Calculated properties

[RPBE//r²SCAN+rVV10] dried amorphous SiO2, with strained, exposed Si and 1.4 free OH per nm², reaction O-H* + AlMe3 → O-AlMe2* + CH4 (first ligand exchange), cell cross-section 1.45 nm² parallel to the surface (remark: r2SCAN+rVV10 missed its lab check on barriers; one patch of a glass that a learned potential made): transition-state energy relative to the adsorbed state = 0.26 eV, transition state energy with respect to the isolated reactants = 0.25 eV, Ea,rev (from adsorbed products) = 1.56 eV